Crystal, Symmetry, Case, Functional, Remark, Result
clean m-HfO₂(1̄11), -, "F atom (bonded to C; one of 5 alike) of intact adsorbed hexafluoroacetylacetone (enol), adsorbed at an areal density of 0.76/nm²", PBEsol ΔSCF on r²SCAN+rVV10 geometries, "not checked against measurements; at best metastable, as a reacted form is lower", "ΔE_B(F 1s) vs. F bonded to C in gas-phase Hhfac, mean of 5 alike atoms -1.11 eV"
α-Al2O3, R-3c, "F on O's site next to Zr on Al's site, charge -2, atom: F with 2 Al at 1.81 to 1.93 Å, 5 O at 2.17 to 2.36 Å and 1 Zr at 2.20 Å, part of the defect", r²SCAN ΔSCF, "such values missed their lab check, which had only other elements", F 1s core-level shift with respect to F_O in the +1 charge state -4.38 eV; F 1s initial-state CLS vs. F_O (q = +1) -4.20 eV; F 1s XPS shift due to final-state effects (referenced to fluorine substituting for oxygen in the +1 charge state) -0.18 eV